- substitutional C on the Si site at the Si-terminated CoSi2(111)/β-Si3N4(0001) coincidence interface, 0.49 nm² of interface per solute atom, surface cell ratio 4:1, relative rotation 0°, residual Si3N4 strain -1.2% / -1.2%: RPBE (remark: not checked against measurements; an idealized interface, with no sites tried inside the Si3N4) lowest segregation energy, referenced to a substitutional site in bulk CoSi2 (negative values favour segregation) -0.68 eV
- Ti substituting for Co at the coincidence interface of Si-terminated CoSi2(111) with Ta-terminated WC-type TaN(0001), solute in place of Co, 1.1 Å away from the interface plane, areal density one solute per 0.86 nm², 7:12 cell matching, rotation angle 10.9°, TaN in-plane strains of -2.2% and -2.2%: r2SCAN (remark: not checked against measurements; an idealized interface, with no sites tried inside the TaN; the solute relaxes over 1 Å off that site) energy change on moving the solute from a substitutional site in bulk CoSi2 to the segregation site -0.60 eV
- As substituting for Si at the Σ5 (310)[001] symmetric tilt grain boundary in fluorite CoSi2, one solute per 0.89 nm² of GB, occupying the most loosely packed Si site: r2SCAN (remark: not checked against measurements) energy change on moving the solute from a substitutional site in bulk CoSi2 to the segregation site -0.73 eV